DFT results

At the PBEsol level, the (112̄0) facet of Al₃NP₂ (P3m1) (3.6 Å film) shows a VBM depth below vacuum of 5.7 eV.